We ran B3LYP-D4/C-PCM on the 2nd intermediate of Ga-As scission in GaAs wet etching (etchant HCl, water solvent, cluster model GaCl2(H2O)-AsH2) (3 further explicit waters, etchant at 1 mol/L, its parts already together, a path on which the metal first binds the new group; at this point: with the bond whole and a new group other than water on the metal) and found that its internuclear distance of the scissile Ga–As bond to the leaving group is 2.719 angstrom.